hexagonal Mn₂Ti₃Sb₃O (No. 193)
functional: r²SCAN
volume: 16.4 Å³/atom